Computed values

r²SCAN+rVV10 gives hexagonal Sr3Ca3As4P2 (No. 189) a single-axis rms displacement u_rms (Sr, 0 K) of 0.042 Å, a single-axis rms displacement u_rms (Ca, 0 K) of 0.052 Å, a single-axis rms displacement u_rms (As, 0 K) of 0.044 Å and a single-axis rms displacement u_rms (P, 0 K) of 0.053 Å.
r²SCAN+U gives cubic Ni2GaO4 (No. 227) a single-axis rms displacement u_rms (Ni, 0 K) of 0.036 Å, a single-axis rms displacement u_rms (Ga, 0 K) of 0.036 Å and a single-axis rms displacement u_rms (O, 0 K) of 0.056 Å.
r2SCAN gives rhombohedral magnesium orthovanadate (Mg3V2O8) (No. 166) a single-axis rms displacement u_rms (Mg, 0 K) of 0.052 Å, a single-axis rms displacement u_rms (V, 0 K) of 0.037 Å and a single-axis rms displacement u_rms (O, 0 K) of 0.055 Å.
r2SCAN predicts that monoclinic Zn2Ge2AsP3 (No. 5) has a single-axis rms displacement u_rms (Zn, 0 K) of 0.046 Å, a single-axis rms displacement u_rms (Ge, 0 K) of 0.040 Å, a single-axis rms displacement u_rms (As, 0 K) of 0.040 Å and a single-axis rms displacement u_rms (P, 0 K) of 0.047 Å.
r2SCAN predicts that chalcopyrite BeSnP2 has a single-axis rms displacement u_rms (Be, 0 K) of 0.067 Å, a single-axis rms displacement u_rms (Sn, 0 K) of 0.036 Å and a single-axis rms displacement u_rms (P, 0 K) of 0.047 Å.
r²SCAN+rVV10 predicts that CsCl-type rubidium chloride has a single-axis rms displacement u_rms (Rb, 0 K) of 0.054 Å and a single-axis rms displacement u_rms (Cl, 0 K) of 0.064 Å.
r²SCAN+rVV10 predicts that linarite (PbCu(SO4)(OH)2) has a single-axis rms displacement u_rms (Pb, 0 K) of 0.040 Å, a single-axis rms displacement u_rms (Cu, 0 K) of 0.044 Å, a single-axis rms displacement u_rms (H, 0 K) of 0.126 Å, a single-axis rms displacement u_rms (S, 0 K) of 0.044 Å and a single-axis rms displacement u_rms (O, 0 K) of 0.064 Å.
r2SCAN predicts that rhombohedral Ag3TiF7 (No. 160) has a single-axis rms displacement u_rms (Ag, 0 K) of 0.046 Å, a single-axis rms displacement u_rms (Ti, 0 K) of 0.041 Å and a single-axis rms displacement u_rms (F, 0 K) of 0.067 Å.
r2SCAN predicts that tetragonal NiPdGe (No. 129) has a single-axis rms displacement u_rms (Ni, 0 K) of 0.040 Å, a single-axis rms displacement u_rms (Pd, 0 K) of 0.039 Å and a single-axis rms displacement u_rms (Ge, 0 K) of 0.038 Å.
r2SCAN gives monoclinic FeTh2S5 (No. 15) a single-axis rms displacement u_rms (Fe, 0 K) of 0.051 Å, a single-axis rms displacement u_rms (Th, 0 K) of 0.031 Å and a single-axis rms displacement u_rms (S, 0 K) of 0.051 Å.
r2SCAN gives rhombohedral MgZnTi2O6 (No. 146) a single-axis rms displacement u_rms (Mg, 0 K) of 0.050 Å, a single-axis rms displacement u_rms (Zn, 0 K) of 0.043 Å, a single-axis rms displacement u_rms (Ti, 0 K) of 0.038 Å and a single-axis rms displacement u_rms (O, 0 K) of 0.053 Å.
r2SCAN predicts that AlVO4 (Cmcm) has a single-axis rms displacement u_rms (Al, 0 K) of 0.044 Å, a single-axis rms displacement u_rms (V, 0 K) of 0.035 Å and a single-axis rms displacement u_rms (O, 0 K) of 0.054 Å.
r²SCAN+U+rVV10 predicts that monoclinic RbCrCl3 (No. 15) has a single-axis rms displacement u_rms (Rb, 0 K) of 0.061 Å, a single-axis rms displacement u_rms (Cr, 0 K) of 0.052 Å and a single-axis rms displacement u_rms (Cl, 0 K) of 0.063 Å.
r²SCAN+U gives orthorhombic sodium iron trifluoride (NaFeF3) (No. 62) a single-axis rms displacement u_rms (Na, 0 K) of 0.070 Å, a single-axis rms displacement u_rms (Fe, 0 K) of 0.043 Å and a single-axis rms displacement u_rms (F, 0 K) of 0.069 Å.
r2SCAN gives K2Cd2O3 (P21/c) a single-axis rms displacement u_rms (K, 0 K) of 0.065 Å, a single-axis rms displacement u_rms (Cd, 0 K) of 0.042 Å and a single-axis rms displacement u_rms (O, 0 K) of 0.068 Å.
r2SCAN gives orthorhombic Al4As2O9 (No. 55) a single-axis rms displacement u_rms (Al, 0 K) of 0.042 Å, a single-axis rms displacement u_rms (As, 0 K) of 0.035 Å and a single-axis rms displacement u_rms (O, 0 K) of 0.053 Å.